formula; symmetry; system; method; remark; result
IrPt2Al3; I4/mmm; neutral Al vacancy (next to 4 Al, 2 Ir and 6 Pt), 24-atom cell; rev-vdW-DF2; -; electronic density of states near the Fermi level (within about 0.4 eV) 0.223 states/eV per atom
B₂PSb(11-20) slab; R3m, No. 160; thickness t = 5.2 Å; rSCAN; doubtful: it includes the strain energy of another functional's geometry; γ_surf 1.27 J/m²
In₂GaAlP₄; Pc, No. 7; neutral P monovacancy (V_P) (next to 1 Al, 2 Ga and 1 In), 32 atoms per supercell; r²SCAN; -; "average displacement of first-nearest-neighbor atoms away from the defect site -0.050 Å; maximum host-atom displacement 0.864 Å"
Ga₂Se₂Te; I4₁md, No. 109; Cd dopant on a Ga site (Cd_Ga), site fraction 1/12; optPBE-vdW; doubtful: it includes the strain energy of another functional's geometry; substitutional energy 0.91 eV